alpha-aluminum oxide, Hf_Al-Hf_Al complex, charge +1, spin 1/2, about D3 symmetry, nucleus: Hf with 6 O at 2.01 to 2.15 Å, part of the defect and with the most spin, mean of 2 alike | DD-PBE0 on HSE06 geometries | net spin on the atom (in its Voronoi cell): 0.339 electrons